First-principles data

Task: estimate the DFT-r2SCAN result for monoclinic Ag2MgSiSe3S (Cm) (remark: signs depend on the cell's orientation).
Answer: piezoelectric stress coefficient e11 -0.03 C/m², piezoelectric stress coefficient e12 0.01 C/m², piezoelectric stress coefficient e13 0.03 C/m², piezoelectric stress coefficient e15 -0.19 C/m², piezoelectric stress coefficient e24 0.22 C/m² and piezoelectric stress coefficient e26 0.02 C/m²

Task: estimate the DFT-r2SCAN result for tetragonal La2ZnTi3O10 (I-4m2) (remark: signs depend on the cell's orientation).
Answer: piezoelectric stress coefficient e15 0.01 C/m² and piezoelectric stress coefficient e31 -0.04 C/m²